Simulation summary

| Compound | Symmetry | Functional | Δn at 230 nm | RI at 230 nm | Calculated energy of the absorption threshold above the fundamental gap [eV] |
|---|---|---|---|---|---|
| SnMg3Br6Cl2 | P-3m1, trigonal | an independent-particle absorption spectrum (r²SCAN+rVV10, shifted to G0W0's gap) | 0.046 | 2.49 | 0.46 |
| MgTeCl6 | P-31m, trigonal | an independent-particle absorption spectrum (r²SCAN+rVV10, shifted to G0W0's gap) | 0.546 | 2.86 | 0.05 |